First-principles data

Formula; Symmetry; System; Functional; Remark; Result
H-capped (001) face of germanium with 2×1 periodicity; -; "band of the rock of GeH2 bonded to two Ge (one mode per cell) at the reacting site before the step H* + H* → H2(g) (with both atoms from the first of two neighbouring top atoms that aren't dimerised (GeH-H and GeH-H); each site atom also has an outer H), in-plane cell area of 2.6 nm²"; r²SCAN+rVV10; "not checked against measurements; this method's intensities are noisy on Si and Ge, and weak ones by twofold or more"; IR intensity per cell with the field normal to the surface 0.0 km/mol
amorphous In-Ga oxide (In:Ga = 1:5); -; "O atom (bonded to 3 Ga; 3.40 Å from the defect) at interstitial H (charge -1; as a hydroxyl; nearest metals Ga at 2.6 Å, Ga at 2.6 Å, Ga at 2.7 Å, Ga at 2.8 Å and Ga at 2.8 Å)"; DFT-r2SCAN; "not checked against measurements; a learned potential made the glass; metals trap two of the electrons, and in HSE06 such forms are almost never as stable as charge +1; includes a lasting rearrangement of the glass; without the cell's charged background, about 0.2 eV higher per unit of positive charge; with the core hole its sign may differ"; "initial-state O 1s core-level binding energy shift relative to the O average in the defect-free film 0.11 eV; ΔE_B(O 1s, initial state) with respect to the same site in the defect-free cell 0.01 eV"
a-InGaZnO4 (cooling rate 270 K/ps); -; Zn atom (bonded to 4 O at 1.91 to 2.07 Å), quenched, defect-free, sample ID 2; DFT-r2SCAN; "such values missed their lab check; a learned potential made the glass; the sign means little, as η is near 1"; "⁶⁷Zn quadrupolar coupling constant C_Q 23.3 MHz; asymmetry parameter η of the electric field gradient tensor 0.98"
bare W(110) slab; -; "C atom (in C2H5Zn; bonded to 2 H, C and Zn) of reacted ZnEt2 (split into C2H5Zn (on W) and C2H5 (on W)), areal coverage of 0.88 per square nanometer"; PBEsol ΔSCF on r²SCAN+rVV10 geometries; "not checked against measurements; other products may be lower"; core-level C 1s binding-energy shift (relative to C bonded to 2 H, C and Zn in gaseous ZnEt2, after adding the adsorbate-free surface's work function) -1.41 eV
an isolated pair of neutral Se and Cs atoms; -; lowest electronic state found, relative to the separate atoms; scalar-relativistic LDA; not checked against measurements; "E_int at R = 0.7 Å 910.3 eV; E_int at R = 0.8 Å 552.3 eV; E_int at R = 0.9 Å 346.4 eV; E_int at R = 1 Å 226.6 eV; E_int at R = 1.1 Å 152.7 eV; E_int at R = 1.2 Å 104.3 eV"
hydrogen transfer from adsorbed hfac to the Ir(211) surface to form CF3C(O)CC(CF3)O* + H*; -; hfac: hexafluoroacetylacetonate; optB88-vdW//rev-vdW-DF2; the same calculation in rev-vdW-DF2 missed its lab check; transition-state energy relative to the adsorbed reactant 0.80 eV
amorphous In-Ga-Zn oxide (In:Ga:Zn = 3:1:1); -; "O atom (neighbours Ga at 1.90 Å (which has 4 O), In at 2.27 Å (6 O), In at 2.37 Å (4 O), In at 2.40 Å (5 O); 3.03 Å from the defect) at an O vacancy (charge +1; the missing O was bonded to 3 In and 1 Ga; nearest metals In at 1.9 Å, Ga at 2.0 Å, In at 2.7 Å, In at 2.7 Å and In at 3.6 Å)"; DFT-r2SCAN; "not checked against measurements; a learned potential made the glass; this form is never the stable one in HSE06"; "¹⁷O isotropic hyperfine coupling constant -53.8 MHz; smallest-magnitude principal value of the ¹⁷O hyperfine tensor -42.5 MHz; oxygen-17 principal hyperfine parameter A of intermediate magnitude -42.7 MHz; largest-magnitude principal value of the ¹⁷O hyperfine tensor -76.1 MHz"
amorphous SiO2 with 4.1 OH per nm²; -; "reaction O-H* + MoOCl4 → O-MoOCl3* + HCl at a full inhibitor layer of acetic acid (bound by AcOH + OH* → C2H3O2* + H2O; 3.4 per nm²), 1.45 nm² cell"; r²SCAN+rVV10; "not checked against measurements; an unconfirmed saddle; one patch of a glass that a learned potential made; the slab has a lower form"; "TS energy relative to separated reactants 1.50 eV; E_a from the adsorbed state 2.50 eV; ΔE_TS, inhibited minus uninhibited surface, each at its best site 1.94 eV"
anatase (TiO2); -; K replacing Ti; DFT-HSE06; this charge state isn't settled; "d_NN(K–O) at q = +3 2.49 Å; K off-site displacement, q = +3 1.30 Å; d_NN(K–O) at q = +2 2.48 Å; K off-site displacement, q = +2 1.37 Å; d_NN(K–O) at q = -1 2.35 Å; K off-site displacement, q = -1 1.06 Å"
wurtzite GaN co-doped with Mg (25% of cation sites) and Ge (25% of cation sites); -; no applied stress, one SQS realization with cell contents Ga24Mg12Ge12N48; DFT-PBEsol; the same calculation in r2SCAN+rVV10 missed its lab check; "optical dielectric constant normal to the c-axis 5.76; high-frequency dielectric constant parallel to the c axis 5.96"
Co(0001) (clean surface); -; "HfCl4 adsorbed on a full inhibitor layer of acetic acid (bound by AcOH → C2H3O2* + ½ H2; 6.8 per nm²), less one molecule per cell,, A = 1.47 nm² per cell"; r²SCAN+rVV10; the inhibitors move aside, over an unknown barrier; "d(Cl_ads–Co_surf), shortest 2.43 Å; shortest distance from the molecule's Hf to an inhibitor's O 2.01 Å; vertical position of the precursor's Hf atom relative to the topmost non-hydrogen atom of the unperturbed layer, positive above -0.2 Å; adsorbate net charge from Bader analysis -0.05 e"
gas-phase dissociative electron attachment e⁻ + MgMe(OH) → MgMe⁻ + OH; -; -; ωB97M-V//ωB97X-D3(BJ); not checked against measurements; thermochemical threshold at 0 K 3.91 eV
the aqueous equilibrium [Ni(NH3)2(H2O)4]²⁺ + NH3 ⇌ [Ni(NH3)3(H2O)3]²⁺ + H2O; -; -; ωB97M-V/SMD//B3LYP-D4 with 12 explicit outer waters; "this method missed its lab check; the method's mean absolute error on like measurements is 1.8 log units"; "log10 of the association constant at 25 °C 2.8; standard Gibbs free energy of reaction at 25 °C -16.2 kJ mol⁻¹"
clean (0001) surface of β-Si3N4; -; "surface N atom (bonded to 2 Si, and to Si of the adsorbate; 0.1 Å below the adsorbate-free surface's top heavy atom) beside reacted SiCl4 (split into Cl3Si (on N and Si) and Cl (on Si)), areal coverage of 0.67 per square nanometer"; r²SCAN ΔSCF on r²SCAN+rVV10 geometries; "its lab check passed, but had no case like this; the surface is metastable, as it has a lower form; other products may be lower"; "N 1s XPS binding energy referred to the vacuum level of the surface before adsorption and calibrated to a single measured peak 403.92 eV; ΔBE(N 1s) vs. the substrate peak 1.28 eV; ΔBE_initial(N 1s) vs. substrate peak 1.28 eV; N 1s XPS shift due to final-state effects, measured from the substrate's own peak 0.00 eV"
SnO2:Ce (P42/mnm, 4.17% of the Sn sublattice, [Ce] = 1.1×10²¹ cm⁻³); -; periodically repeated neutral dopants, lattice constants fixed at the undoped r2SCAN values; DFT-r2SCAN; not checked against measurements; "average relative change in lattice parameter for an unconstrained cell 0.415 %; Δc/c upon cell relaxation 0.518 %; strain ⊥ c expected on cell optimisation 0.364 %; dopant lattice expansion coefficient β = (Δa/a)/N 3.61 Å³; theoretical band gap change due to dopant-induced lattice strain alone -0.149 eV"
HfZrO4; Pc; vacancy of Hf next to a vacancy of O, polar orthorhombic phase, Hf and Zr in alternate (001) planes, charge -2, on the O site with 2 Hf at 2.04 to 2.13 Å and 1 Zr at 2.17 Å; DFT-r2SCAN; -; "net Bader charge of one oxygen atom located 2.2 Å from the centre of the defect -1.26 e; net Bader charge of one oxygen atom located 2.5 Å from the centre of the defect -1.27 e; net Bader charge of one oxygen atom located 2.7 Å from the centre of the defect -1.25 e; partial charge q from Bader analysis of one O atom 2.8 Å away from the defect center, the lower in signed value of 2 types there -1.32 e; Bader charge of one O atom 2.8 Å from the defect center (higher value of the 2 types at that distance) -1.24 e; net Bader charge of one oxygen atom located 3.0 Å from the centre of the defect -1.34 e"
reaction 1/2 [RhCl(PF3)2]2(g) + 1/2 HCHO(g) → Rh(s) + 2 PF3(g) + 1/2 CO(g) + HCl(g); -; -; ωB97M-V with measured sublimation enthalpies; this method missed its lab check; enthalpy change of the reaction at 298 K 0.58 eV
zinc-blende GeSi; F-43m; Nb on Si's site, ordered model, charge -1, 2 unpaired electrons, no free-carrier scattering, 1e20 defects/cm³; r²SCAN + T-matrix and Boltzmann transport; "this method missed its lab check on dopants that give free carriers; leaves out scattering by the defect's spin or reorientation; the real, disordered material conducts heat much less well"; "mean defect scattering rate of 0.5 THz phonons 0.038 ns⁻¹; mean defect scattering rate of 1 THz phonons 0.73 ns⁻¹; mean defect scattering rate of 1.5 THz phonons 6.1 ns⁻¹; mean defect scattering rate of 2 THz phonons 150 ns⁻¹; mean defect scattering rate of 3 THz phonons 130 ns⁻¹; mean defect scattering rate of 4 THz phonons 83 ns⁻¹"
gas-phase reaction Ni(CO)3(thf) → Ni(CO)3 + THF; -; thf: tetrahydrofuran; a collision-limit estimate on r²SCAN-D4//PBE0-D3(BJ); "not checked against measurements; at the collision or kT/h limit"; upper limit of log10 k∞ (k∞ in s⁻¹) at 400 °C 13.1
amorphous Ta2O5 with 4.7 OH per nm²; -; "reaction [C4H9O3P]H* + Ru(EtCp)2 → [C4H9O3P]Ru(EtCp)* + EtCpH (Ru(EtCp)2 = bis(ethylcyclopentadienyl)ruthenium) at a full inhibitor layer of butylphosphonic acid (bound by BuPO3H2 + OH* → PC4H10O3* + H2O; 4.7 per nm²), less one molecule per cell,, 1.27 nm² cell, gas at 10 Pa"; transition-state theory on rev-vdW-DF2//r²SCAN+rVV10; "not checked against measurements; one patch of a glass that a learned potential made; the reference layer relaxed to a lower form; the separated products may be too high; the slab has a lower form; with estimated vibrations"; "E_a for desorption of the gaseous product (Arrhenius, 250 °C) 1.35 eV; log10(k_des/s⁻¹) of the gaseous product at 250 °C 6.7"
one Ru atom on suspended graphene with a H-saturated double vacancy, each of its 4 edge atoms bearing one H; -; -; HSE06+rVV10 on r²SCAN+rVV10 geometries; "the same calculation in r2SCAN+rVV10 missed its lab check; a lower state that displaces an atom of the sheet isn't counted"; "−ΔE_ads at the most stable site, relative to the free atom 2.89 eV; relative energy of the deepest site (zero: adatom on pristine sheet) -1.53 eV"
MeSH adsorbed on bare Cu(111); -; molecular adsorbate, areal density 1.14 nm⁻²; r²SCAN+rVV10; this method missed its lab check; adsorption energy E_ads (negative = exothermic) -0.86 eV
a-Al2O3 (7.2 OH/nm²); -; "reaction C6H5S* + H* → PhSH at a full inhibitor layer of benzenethiol (bound by PhSH + OH* → C6H5S* + H2O; 2.7 per nm²), A = 1.11 nm² per cell"; ωB97M-V//r²SCAN+rVV10; "r2SCAN+rVV10 missed its lab check on layers' densities and losses; one patch of a glass that a learned potential made; other bonds change too; the reference surface relaxed to a lower form; the slab has a lower form"; "ΔE_r (gaseous product desorbed) 0.69 eV; energy required to desorb the gaseous product 0.84 eV"
(001) silicon with a Si2N2O overlayer; -; Si dangling bond (backed by three Si, a centre of the Pb family) near the interface, 0.8 Å into the Si from interface 1, total charge 0, reaction: Si• + H2 → Si-H + H; RPBE; "one path at one site in one model; the released atom ends up bonded, not free; an end point may not be fully relaxed; more than one step, with one saddle converged; the same calculation in HSE06 missed its lab check"; E_TS − E(DB⁰) − E(H2, gas) 1.82 eV
monoclinic zirconium dioxide; #14; Ni_i center; DFT-HSE06; "a lower state may be missing; this method missed its lab check on levels"; "0–0 transition energy for hole capture starting from charge state +1 2.81 eV; reorganization energy for hole capture by the q = +1 defect 1.32 eV; average phonon energy ⟨ħω⟩ for hole trapping at a defect of charge +1 65 meV; lower bound on the electron–phonon coupling strength (Huang–Rhys S) for hole capture at defect charge +1 20.4; classical energy barrier for hole capture by multiphonon emission at charge +1 0.42 eV; luminescence peak if a centre of charge +1 captures a hole radiatively 1.49 eV"
isolated Ru atom adsorbed on Mo(110) covered by two pseudomorphic Nb overlayers; -; -; DFT-PBEsol; "the same calculation in r2SCAN+rVV10 missed its lab check on metal adatoms; the added element's arrangement is assumed"; adsorption energy relative to the free atom (negative = bound) -6.832 eV
4H-silicon carbide; -; Pb_C center, 4H polytype, hexagonal C site, neutral charge state, orientationally averaged; r²SCAN + T-matrix and Boltzmann transport; this method missed its lab check; "lattice thermal conductivity (LTC) with 1 × 10^17 defects/cm^3 at room temperature 424 W/(m K); k_L (300 K, defect conc. 1e18 cm⁻³) 397 W/(m K); k_L (300 K, defect conc. 1e19 cm⁻³) 291 W/(m K); phononic thermal conductivity at room temperature with 1 × 10²⁰ defects per cubic centimeter 122 W/(m K)"
gaseous bis(1-dimethylamino-2-propoxo)nickel (Ni(dmap)2); -; "C atom (bonded to 2 H, N and C; one of 2 alike), isolated molecule"; r²SCAN on r²SCAN+rVV10 geometries; -; "initial-state Bader charge of C (no core hole) 0.28 e; atoms-in-molecules (AIM) charge on C with the core vacancy present and its charge counted -0.76 e"
silicon (Si); -; interstitial vanadium, defect charge +2, electron spin 3/2, local symmetry close to T_d; PBEsol on HSE06 geometries; -; "N↑ − N↓ summed over all Si atoms 1.32 electrons; N↑ − N↓ summed over all V atoms 1.68 electrons"
amorphous phase of In-Ga-Zn-O with 2:1:1 cation stoichiometry; -; O atom (bonded to 3 In at 2.09 to 2.12 Å), quenched, defect-free, sample ID 3; LAK on r²SCAN geometries; "such values missed their lab check; a learned potential made the glass"; nuclear quadrupole coupling constant C_Q of ¹⁷O 4.18 MHz
t-ZrO2 (space group P42/nmc) with 6.25% Y on cation sites, 1.56% compensating V_O and 1.56% uncompensated V_O, each per O site; -; no applied stress, one SQS realization with cell contents Zr30Y2O62; DFT-r2SCAN; not checked against measurements; mean high-frequency relative permittivity 5.21
clean C54 TiSi2(001) surface; -; C atom (bonded to 3 H and C) of intact adsorbed GaEt3, areal coverage of 0.64 per square nanometer; r²SCAN ΔSCF on r²SCAN+rVV10 geometries; "not checked against measurements; the thin slab distorts; the surface is metastable, as it has a lower form; at best metastable, as a reacted form is lower"; "C 1s XPS chemical shift from C bound to 3 H and one C in gas-phase Ga(C2H5)3, with the work function of the surface before adsorption added -1.51 eV; initial-state part of the C 1s shift (relative to C bonded to 3 H and C in gaseous GaEt3, after adding the adsorbate-free surface's work function) 0.41 eV; final-state (screening) part of the C 1s shift (relative to C bonded to 3 H and C in gaseous GaEt3, after adding the adsorbate-free surface's work function) -1.92 eV"